DFT results

GW (G0W0 from r²SCAN) gives B4NP2As [Cm] a theoretical Eg (direct) of 1.838 eV.
HSE gives F1 Ge1 Sr1 [R3̄m, No. 166] a theoretical Eg (direct) of 1.116 eV.